{"compound": "ordered Zn₀.₅Cd₀.₅Al₂O₄", "space_group": "F4̄3m", "system": "point defect Va_O⁰ (next to 3 Al and 1 Cd), 28-atom simulation cell, with respect to the elemental phases", "method": "PBE", "defect formation energy [eV]": 4.21}
{"compound": "InGa4AlN6", "space_group": "P3m1", "system": "neutral Ga interstitial, 36-atom cell, from the pure elements", "method": "MACE-MPA-0 (machine-learned potential)", "defect formation energy [eV]": 4.86}
{"compound": "Fe₂TeSO₈F₂", "space_group": "C2", "system": "point defect Oᵢ⁰, 28-atom simulation cell, with respect to the elemental phases", "method": "PBEsol", "defect formation energy [eV]": 1.78}
{"compound": "Ru₆MoNb", "space_group": "P4/mmm", "system": "point defect Va_Mo⁰, in-plane strain: +2% biaxial, plane: (001), cell size: 32 atoms, μi = μi(pure element)", "method": "LAK", "remark": "doubtful: it includes the strain energy of another functional's geometry", "defect formation energy [eV]": 2.94}
{"compound": "Al₂InCaAs", "space_group": "P3m1", "system": "point defect As_Ca⁰, 30-atom simulation cell, with respect to the elemental phases", "method": "PET-OMAD-S (machine-learned potential)", "defect formation energy [eV]": 2.41}
{"compound": "ordered Sc₀.₂₅In₀.₅Al₀.₂₅N", "space_group": "Cmmm", "system": "point defect Va_N⁰ (next to 1 Al, 4 In and 1 Sc), 32-atom simulation cell, with respect to the elemental phases", "method": "MACE-MPA-0 (machine-learned potential)", "defect formation energy [eV]": 1.68}
{"compound": "Al₃ScC₃", "space_group": "P6₃/mmc", "system": "point defect Va_Al⁰ (4-fold site), 42-atom simulation cell, with respect to the elemental phases", "method": "PET-OMat-S (machine-learned potential)", "defect formation energy [eV]": 5.05}
{"compound": "Ba3HfPb2O9", "space_group": "P4/mmm", "system": "neutral Pb vacancy, 30-atom cell, from the pure elements", "method": "r²SCAN", "defect formation energy [eV]": 9.05}
{"compound": "ceria (CeO2)", "space_group": "Fm-3m", "system": "neutral F interstitial, 24-atom cell, Ce-rich", "method": "PBE", "defect formation energy [eV]": 0.14}
{"compound": "MoSi3C4", "space_group": "P3m1", "system": "neutral C vacancy (site 1 of 4), 32-atom cell, from the pure elements", "method": "r²SCAN", "defect formation energy [eV]": 0.86}
{"compound": "C₂As₂Te", "space_group": "P3̄m1", "system": "point defect Va_C⁰, 35-atom simulation cell, with respect to the elemental phases", "method": "SevenNet-l3i5 (machine-learned potential)", "remark": "doubtful: it includes the strain energy of another functional's geometry", "defect formation energy [eV]": -1.02}
{"compound": "AlCuNi", "space_group": "P3m1", "system": "point defect Ni_Cu⁰, 27-atom simulation cell, with respect to the elemental phases", "method": "RPBE", "remark": "doubtful: it includes the strain energy of another functional's geometry", "defect formation energy [eV]": -0.39}